Simulation summary

crystal, case, functional, result
reactant complex of the gas-phase abstraction Ni(EtCp)2 + CH3 → Ni(cyclo[C(CH2CH2)CHCHCHCH])(EtCp) + CH4, doublet state, ωB97X-D3(BJ), C-H distance (bond that the reaction breaks) 1.10 Å; C-H Mayer bond order (bond that the reaction breaks) 0.97; C-H distance (bond that the reaction forms) 3.53 Å; C-H Mayer bond order (bond that the reaction forms) 0.00
the gas-phase abstraction Al(CH3CH(CH3)O)(CH3)2 + Cl → Al(CH3C(CH3)O)(CH3)2 + HCl, -, ωB97X-D3(BJ), C-H distance (reacting bond in the first reactant) 1.11 Å; C-H Mayer bond order (reacting bond in the first reactant) 0.92; Hirshfeld charge on the Al in the first reactant 0.61 e; Hirshfeld charge on the C at the reaction site in the first reactant 0.03 e